Crystal; Symmetry; System; Theory; Result
Mg2Zn5O7; R3m; at 4 GPa; rigid-ion Morse (force field); atomic volume 11.5 Å³/atom
Pb2NbSnO6; P4/mmm; -; GGA-PBE; formation energy per atom -1.67 eV per atom